Relaxed structures from a DFT study of interstitial V at the 90° Shockley partial in Si (Fd-3m)

They can include metastable forms and reference structures, such as a clean host or a free molecule. Learned potentials proposed many of the starting structures, and made any amorphous part.

The defect in the dipole's cell (Si576V, charge +2, net moment 3 μB), relaxed in r2SCAN:
577
Lattice="18.8433 -18.9121 -0.0004 21.0148 18.9121 -0.0003 0 0 15.3992" pbc="T T T"
Si 23.08 -12.994 0.044
Si 18.67 -12.202 0.041
Si 25.256 -12.165 0.035
Si 11.93 -9.844 0.035
Si 14.169 -9.045 0.001
Si 9.705 -5.786 0.049
Si 30.72 5.805 0.048
Si 26.256 9.059 0.001
Si 28.495 9.86 0.034
Si 15.179 12.163 0.037
Si 21.756 12.211 0.042
Si 17.35 13.005 0.048
Si 21.006 -16.151 0.105
Si 16.558 -15.345 0.096
Si 16.455 -12.986 0.05
Si 7.475 -6.654 0.054
Si 9.695 -3.371 0.069
Si 31.787 -2.877 0.135
Si 5.067 -2.749 0.112
Si 35.361 2.764 0.11
Si 8.646 2.894 0.128
Si 30.734 3.389 0.068
Si 4.34 3.566 0.103
Si 32.952 6.669 0.053
Si 23.971 12.999 0.051
Si 17.248 15.357 0.102
Si 23.871 15.358 0.096
Si 19.424 16.165 0.105
Si 37.949 -0.39 0.198
Si 2.482 0.403 0.199
Si 4.738 -0.394 0.265
Si 35.694 0.41 0.263
Si 31.364 -0.591 0.525
Si 9.089 0.616 0.534
Si 29.096 -0.528 1.411
Si 11.359 0.626 1.422
Si 15.743 -0.395 1.687
Si 22.412 -0.38 1.748
Si 18.005 0.397 1.748
Si 24.673 0.412 1.687
Si 26.25 -5.97 1.837
V 28.563 -5.23 1.834
Si 26.417 -3.569 1.802
Si 13.148 -3.472 1.822
Si 19.895 -3.538 1.823
Si 28.649 -2.784 1.785
Si 15.448 -2.739 1.816
Si 22.13 -2.728 1.812
Si 18.286 2.746 1.811
Si 24.974 2.757 1.816
Si 11.777 2.907 1.782
Si 27.274 3.488 1.822
Si 13.991 3.592 1.799
Si 20.522 3.552 1.823
Si 14.058 5.93 1.84
Si 21.932 -9.853 1.916
Si 15.292 -9.835 1.93
Si 28.52 -9.818 1.862
Si 17.524 -9.053 1.917
Si 24.136 -9.069 1.905
Si 30.77 -6.804 1.856
Si 17.554 -6.69 1.874
Si 24.062 -6.728 1.862
Si 13.084 -5.852 1.879
Si 19.786 -5.896 1.864
Si 20.632 5.911 1.864
Si 27.34 5.869 1.879
Si 16.262 6.7 1.863
Si 22.865 6.702 1.874
Si 9.686 6.779 1.857
Si 16.289 9.043 1.905
Si 22.9 9.065 1.917
Si 11.897 9.789 1.864
Si 25.131 9.849 1.93
Si 18.483 9.854 1.917
Si 17.695 -16.14 2.029
Si 19.892 -15.35 2.022
Si 13.092 -13.011 1.984
Si 19.782 -12.995 1.973
Si 15.319 -12.206 1.97
Si 21.981 -12.206 1.963
Si 10.815 -9.022 1.961
Si 10.827 -6.618 1.962
Si 32.938 -5.965 1.968
Si 6.319 -5.886 1.985
Si 32.875 -3.64 2.039
Si 6.244 -3.514 2.023
Si 35.003 -2.748 2.039
Si 8.465 -2.65 2.03
Si 31.963 2.669 2.03
Si 5.436 2.765 2.039
Si 34.186 3.529 2.023
Si 7.566 3.653 2.041
Si 7.504 5.985 1.967
Si 29.598 6.634 1.961
Si 29.61 9.038 1.96
Si 18.448 12.207 1.964
Si 25.107 12.219 1.97
Si 20.644 13.005 1.973
Si 20.536 15.36 2.023
Si 22.733 16.153 2.029
Si 1.411 -0.399 2.117
Si 39.019 0.413 2.117
Si 34.631 -0.404 2.214
Si 5.804 0.419 2.213
Si 8.085 -0.313 2.393
Si 32.351 0.331 2.396
Si 12.374 -0.305 3.417
Si 28.043 0.325 3.432
Si 25.749 -0.389 3.585
Si 14.667 0.405 3.587
Si 16.549 -3.537 3.747
Si 23.195 -3.524 3.739
Si 18.81 -2.747 3.745
Si 25.421 -2.735 3.734
Si 12.024 -2.646 3.739
Si 19.081 -0.397 3.68
Si 21.336 0.413 3.68
Si 14.999 2.748 3.716
Si 28.403 2.669 3.74
Si 21.609 2.763 3.744
Si 17.221 3.539 3.74
Si 23.87 3.551 3.747
Si 10.773 3.752 3.733
Si 18.633 -9.842 3.848
Si 25.221 -9.829 3.842
Si 20.848 -9.051 3.839
Si 27.427 -9.071 3.785
Si 14.196 -6.665 3.808
Si 20.867 -6.693 3.797
Si 27.411 -6.748 3.789
Si 29.69 -6.082 3.85
Si 16.45 -5.899 3.794
Si 23.078 -5.878 3.806
Si 29.654 -3.719 3.766
Si 17.327 5.895 3.783
Si 23.972 5.914 3.794
Si 10.781 6.056 3.773
Si 12.999 6.733 3.767
Si 19.541 6.7 3.794
Si 26.226 6.679 3.809
Si 13.012 9.055 3.789
Si 19.575 9.058 3.837
Si 15.206 9.832 3.834
Si 21.789 9.852 3.848
Si 16.558 -15.345 3.946
Si 16.455 -12.986 3.901
Si 23.08 -12.993 3.895
Si 18.67 -12.202 3.892
Si 25.256 -12.165 3.886
Si 11.929 -9.845 3.885
Si 14.168 -9.045 3.851
Si 7.475 -6.654 3.904
Si 9.705 -5.786 3.899
Si 9.695 -3.371 3.919
Si 30.733 3.387 3.919
Si 30.72 5.804 3.898
Si 32.951 6.669 3.904
Si 26.256 9.06 3.851
Si 28.495 9.86 3.884
Si 15.18 12.164 3.886
Si 21.756 12.212 3.892
Si 17.351 13.005 3.894
Si 23.971 12.999 3.901
Si 23.871 15.358 3.946
Si 21.006 -16.151 3.956
Si 31.796 -2.881 3.972
Si 5.067 -2.749 3.962
Si 37.949 -0.39 4.048
Si 2.481 0.404 4.049
Si 35.361 2.763 3.961
Si 8.647 2.894 3.978
Si 4.34 3.566 3.953
Si 17.248 15.356 3.955
Si 19.424 16.165 3.956
Si 4.738 -0.393 4.114
Si 35.693 0.409 4.117
Si 31.338 -0.604 4.383
Si 9.089 0.616 4.384
Si 29.069 -0.614 5.277
Si 11.359 0.626 5.272
Si 15.743 -0.395 5.537
Si 24.674 0.408 5.54
Si 22.412 -0.382 5.599
Si 18.005 0.397 5.599
Si 11.777 2.907 5.632
Si 13.991 3.594 5.648
Si 28.517 -9.806 5.719
Si 17.553 -6.691 5.725
Si 24.161 -6.701 5.717
Si 13.084 -5.852 5.729
Si 19.785 -5.897 5.719
Si 26.362 -5.91 5.702
Si 26.42 -3.578 5.665
Si 13.147 -3.472 5.672
Si 19.898 -3.539 5.672
Si 28.628 -2.891 5.658
Si 15.447 -2.74 5.666
Si 22.134 -2.73 5.664
Si 18.286 2.745 5.661
Si 24.974 2.754 5.664
Si 27.274 3.486 5.674
Si 20.522 3.552 5.673
Si 14.056 5.933 5.689
Si 20.632 5.911 5.714
Si 27.34 5.867 5.728
Si 16.261 6.702 5.712
Si 22.865 6.702 5.724
Si 9.683 6.789 5.707
Si 11.904 9.781 5.712
Si 13.091 -13.012 5.834
Si 19.784 -12.994 5.823
Si 15.319 -12.207 5.82
Si 21.982 -12.202 5.814
Si 15.292 -9.836 5.78
Si 21.941 -9.848 5.768
Si 17.524 -9.053 5.768
Si 10.814 -9.022 5.81
Si 24.138 -9.043 5.76
Si 30.782 -6.815 5.775
Si 10.826 -6.618 5.812
Si 32.947 -5.972 5.819
Si 6.318 -5.886 5.835
Si 7.505 5.986 5.819
Si 29.598 6.633 5.811
Si 16.287 9.045 5.756
Si 29.61 9.037 5.81
Si 22.9 9.065 5.767
Si 25.131 9.848 5.781
Si 18.481 9.854 5.766
Si 18.445 12.208 5.814
Si 25.107 12.219 5.82
Si 20.642 13.004 5.822
Si 17.695 -16.14 5.879
Si 19.892 -15.349 5.872
Si 32.862 -3.644 5.896
Si 6.244 -3.514 5.873
Si 34.992 -2.752 5.887
Si 8.465 -2.65 5.88
Si 31.961 2.663 5.879
Si 5.436 2.766 5.889
Si 34.183 3.528 5.872
Si 7.566 3.654 5.891
Si 20.536 15.36 5.873
Si 22.733 16.153 5.879
Si 1.411 -0.399 5.967
Si 39.018 0.412 5.967
Si 34.624 -0.406 6.063
Si 5.804 0.419 6.063
Si 8.084 -0.313 6.243
Si 32.344 0.325 6.243
Si 12.373 -0.305 7.267
Si 28.047 0.319 7.272
Si 25.753 -0.39 7.439
Si 14.667 0.406 7.436
Si 19.081 -0.397 7.53
Si 21.336 0.412 7.531
Si 27.416 -9.056 7.642
Si 20.882 -6.692 7.643
Si 27.422 -6.738 7.623
Si 29.632 -6.044 7.639
Si 16.45 -5.899 7.645
Si 23.096 -5.884 7.635
Si 29.658 -3.742 7.593
Si 16.55 -3.537 7.596
Si 23.196 -3.528 7.593
Si 18.811 -2.748 7.593
Si 25.413 -2.73 7.578
Si 12.024 -2.646 7.59
Si 14.999 2.749 7.565
Si 28.402 2.661 7.588
Si 21.609 2.762 7.593
Si 17.22 3.539 7.59
Si 23.87 3.55 7.596
Si 10.772 3.754 7.582
Si 17.326 5.895 7.632
Si 23.972 5.912 7.643
Si 10.779 6.059 7.622
Si 12.998 6.732 7.619
Si 19.54 6.7 7.643
Si 13.009 9.053 7.645
Si 23.079 -12.996 7.745
Si 18.67 -12.201 7.741
Si 25.252 -12.165 7.736
Si 11.929 -9.845 7.734
Si 18.635 -9.842 7.697
Si 25.221 -9.832 7.687
Si 14.168 -9.045 7.701
Si 20.85 -9.049 7.687
Si 14.196 -6.665 7.658
Si 9.705 -5.786 7.748
Si 30.72 5.801 7.747
Si 26.226 6.677 7.658
Si 19.574 9.058 7.686
Si 26.256 9.058 7.701
Si 15.203 9.832 7.685
Si 21.788 9.851 7.697
Si 28.495 9.859 7.734
Si 15.182 12.165 7.744
Si 21.755 12.211 7.742
Si 17.351 13.005 7.746
Si 21.005 -16.153 7.805
Si 16.557 -15.346 7.796
Si 16.455 -12.987 7.75
Si 7.474 -6.654 7.754
Si 9.695 -3.371 7.769
Si 31.78 -2.878 7.831
Si 5.066 -2.749 7.812
Si 35.36 2.762 7.811
Si 8.646 2.894 7.828
Si 30.731 3.385 7.767
Si 4.338 3.564 7.803
Si 32.95 6.668 7.753
Si 23.97 12.999 7.75
Si 17.243 15.356 7.804
Si 23.869 15.358 7.797
Si 19.42 16.164 7.805
Si 37.947 -0.391 7.898
Si 2.48 0.402 7.899
Si 4.737 -0.394 7.964
Si 35.69 0.407 7.964
Si 31.336 -0.6 8.233
Si 9.089 0.616 8.233
Si 29.067 -0.613 9.123
Si 11.359 0.627 9.122
Si 15.743 -0.394 9.387
Si 22.413 -0.383 9.448
Si 18.006 0.397 9.448
Si 24.674 0.412 9.387
Si 26.361 -5.922 9.538
Si 26.431 -3.586 9.499
Si 13.148 -3.472 9.522
Si 19.896 -3.539 9.523
Si 28.642 -2.892 9.485
Si 15.449 -2.739 9.515
Si 22.129 -2.731 9.512
Si 18.286 2.745 9.511
Si 24.974 2.755 9.515
Si 11.775 2.909 9.481
Si 27.275 3.484 9.521
Si 13.991 3.592 9.498
Si 20.522 3.551 9.522
Si 14.057 5.929 9.538
Si 15.293 -9.836 9.63
Si 21.942 -9.848 9.616
Si 28.519 -9.805 9.562
Si 17.525 -9.053 9.617
Si 24.137 -9.041 9.605
Si 30.75 -6.795 9.556
Si 17.558 -6.69 9.573
Si 24.159 -6.698 9.562
Si 13.084 -5.852 9.578
Si 19.792 -5.898 9.563
Si 20.632 5.91 9.564
Si 27.341 5.865 9.578
Si 16.261 6.701 9.562
Si 22.865 6.7 9.573
Si 9.683 6.791 9.557
Si 16.286 9.045 9.605
Si 22.899 9.063 9.617
Si 11.901 9.802 9.562
Si 25.131 9.848 9.63
Si 18.481 9.854 9.616
Si 17.694 -16.14 9.728
Si 19.891 -15.349 9.722
Si 13.092 -13.011 9.684
Si 19.783 -12.994 9.672
Si 15.319 -12.206 9.669
Si 21.981 -12.201 9.663
Si 10.814 -9.022 9.66
Si 10.826 -6.618 9.661
Si 32.922 -5.976 9.666
Si 6.318 -5.886 9.684
Si 32.863 -3.646 9.739
Si 6.244 -3.514 9.723
Si 34.991 -2.753 9.739
Si 8.465 -2.65 9.73
Si 31.962 2.666 9.729
Si 5.436 2.765 9.738
Si 34.183 3.529 9.722
Si 7.565 3.655 9.74
Si 7.505 5.986 9.666
Si 29.597 6.632 9.66
Si 29.61 9.037 9.66
Si 18.446 12.207 9.664
Si 25.106 12.218 9.67
Si 20.642 13.004 9.673
Si 20.532 15.359 9.723
Si 22.73 16.152 9.729
Si 1.41 -0.4 9.817
Si 39.017 0.412 9.816
Si 34.624 -0.407 9.913
Si 5.804 0.419 9.913
Si 8.084 -0.313 10.093
Si 32.345 0.33 10.089
Si 12.373 -0.305 11.116
Si 28.049 0.318 11.116
Si 25.755 -0.389 11.284
Si 14.667 0.406 11.287
Si 29.633 -6.044 11.449
Si 29.656 -3.741 11.431
Si 16.55 -3.537 11.447
Si 23.196 -3.528 11.438
Si 18.812 -2.748 11.444
Si 25.413 -2.729 11.404
Si 12.024 -2.646 11.439
Si 19.082 -0.397 11.38
Si 21.337 0.412 11.379
Si 14.998 2.749 11.416
Si 28.403 2.66 11.439
Si 21.609 2.762 11.443
Si 17.22 3.539 11.44
Si 23.871 3.55 11.447
Si 10.771 3.754 11.433
Si 18.635 -9.842 11.547
Si 25.221 -9.832 11.531
Si 27.416 -9.057 11.486
Si 20.85 -9.049 11.535
Si 14.196 -6.665 11.507
Si 20.881 -6.691 11.493
Si 27.422 -6.739 11.462
Si 16.45 -5.899 11.492
Si 23.095 -5.884 11.479
Si 17.326 5.895 11.482
Si 23.972 5.912 11.494
Si 10.779 6.06 11.47
Si 12.999 6.729 11.467
Si 19.54 6.7 11.493
Si 26.226 6.678 11.507
Si 13.01 9.048 11.48
Si 19.573 9.058 11.536
Si 15.202 9.832 11.535
Si 21.788 9.851 11.547
Si 16.557 -15.345 11.645
Si 16.455 -12.986 11.6
Si 23.079 -12.996 11.593
Si 18.671 -12.201 11.591
Si 25.252 -12.165 11.584
Si 11.93 -9.845 11.584
Si 14.169 -9.045 11.55
Si 7.475 -6.654 11.603
Si 9.705 -5.786 11.598
Si 9.695 -3.371 11.618
Si 30.731 3.388 11.616
Si 30.72 5.803 11.597
Si 32.951 6.669 11.602
Si 26.256 9.059 11.55
Si 28.495 9.859 11.584
Si 15.179 12.166 11.58
Si 21.755 12.211 11.592
Si 17.349 13.005 11.595
Si 23.97 12.998 11.601
Si 23.87 15.358 11.646
Si 21.005 -16.153 11.655
Si 31.78 -2.879 11.674
Si 5.066 -2.749 11.661
Si 37.948 -0.391 11.748
Si 2.48 0.402 11.748
Si 35.361 2.763 11.659
Si 8.646 2.894 11.677
Si 4.338 3.564 11.653
Si 17.242 15.356 11.654
Si 19.419 16.164 11.657
Si 4.737 -0.394 11.814
Si 35.693 0.409 11.811
Si 31.342 -0.601 12.079
Si 9.089 0.616 12.083
Si 29.074 -0.612 12.97
Si 11.359 0.626 12.971
Si 15.743 -0.395 13.236
Si 24.677 0.408 13.234
Si 30.784 -6.823 13.333
Si 26.421 -3.578 13.334
Si 28.629 -2.893 13.319
Si 22.414 -0.381 13.298
Si 18.005 0.397 13.298
Si 11.777 2.907 13.33
Si 13.99 3.594 13.35
Si 28.517 -9.805 13.405
Si 24.138 -9.043 13.45
Si 17.554 -6.69 13.422
Si 24.16 -6.701 13.407
Si 13.084 -5.852 13.428
Si 19.785 -5.897 13.409
Si 26.361 -5.91 13.372
Si 13.147 -3.472 13.372
Si 19.899 -3.539 13.374
Si 15.447 -2.739 13.365
Si 22.135 -2.729 13.359
Si 18.286 2.745 13.361
Si 24.975 2.754 13.366
Si 27.274 3.489 13.368
Si 20.522 3.552 13.372
Si 14.056 5.933 13.39
Si 20.632 5.911 13.413
Si 27.34 5.869 13.428
Si 16.261 6.701 13.412
Si 22.865 6.702 13.423
Si 9.682 6.789 13.408
Si 11.906 9.776 13.408
Si 13.093 -13.01 13.533
Si 19.784 -12.994 13.522
Si 15.32 -12.205 13.519
Si 21.982 -12.201 13.512
Si 15.293 -9.835 13.48
Si 21.941 -9.848 13.464
Si 17.524 -9.053 13.466
Si 10.815 -9.022 13.51
Si 10.827 -6.618 13.511
Si 32.942 -5.972 13.517
Si 6.319 -5.886 13.534
Si 7.504 5.985 13.514
Si 29.598 6.633 13.51
Si 16.286 9.045 13.454
Si 29.61 9.038 13.51
Si 22.9 9.064 13.467
Si 25.131 9.848 13.48
Si 18.481 9.854 13.466
Si 18.444 12.208 13.514
Si 25.107 12.219 13.519
Si 20.642 13.004 13.523
Si 17.695 -16.14 13.578
Si 19.892 -15.349 13.571
Si 32.857 -3.643 13.586
Si 6.244 -3.514 13.573
Si 34.99 -2.753 13.59
Si 8.465 -2.65 13.58
Si 31.963 2.672 13.577
Si 5.436 2.765 13.588
Si 34.186 3.531 13.571
Si 7.565 3.654 13.59
Si 20.536 15.36 13.572
Si 22.733 16.153 13.579
Si 1.411 -0.4 13.667
Si 39.018 0.413 13.666
Si 34.63 -0.406 13.761
Si 5.804 0.419 13.762
Si 8.085 -0.313 13.943
Si 32.354 0.338 13.929
Si 28.041 0.334 14.945
Si 12.373 -0.305 14.966
Si 25.753 -0.388 15.139
Si 14.667 0.405 15.136
Si 29.696 -6.087 15.231
Si 25.422 -2.734 15.25
Si 19.081 -0.397 15.229
Si 21.336 0.413 15.228
Si 27.427 -9.068 15.343
Si 20.867 -6.693 15.34
Si 27.409 -6.745 15.294
Si 16.45 -5.899 15.343
Si 23.078 -5.877 15.308
Si 29.665 -3.738 15.255
Si 16.549 -3.537 15.296
Si 23.196 -3.523 15.293
Si 18.811 -2.747 15.293
Si 12.024 -2.646 15.289
Si 14.999 2.748 15.265
Si 28.403 2.673 15.287
Si 21.609 2.763 15.293
Si 17.221 3.539 15.289
Si 23.87 3.551 15.296
Si 10.773 3.751 15.281
Si 17.327 5.895 15.332
Si 23.972 5.914 15.343
Si 10.781 6.056 15.318
Si 12.999 6.733 15.321
Si 19.541 6.7 15.343
Si 13.011 9.055 15.34
Si 18.633 -9.842 15.396
Si 25.222 -9.83 15.377
Si 20.849 -9.051 15.383
Si 14.196 -6.664 15.358
Si 26.226 6.679 15.358
Si 19.575 9.058 15.385
Si 15.206 9.83 15.386
Si 21.789 9.852 15.397
